Computed values

harmonic transition-state theory on RPBE//rev-vdW-DF2 run on elementary step SiH3OCH3* + * → SiH2OCH3* + H* on NbSi2(10-12) with Si termination (remark: the surface itself rearranges) finished: log10(k_rev/s⁻¹) at 300 °C, per site at unit coverages = 8.7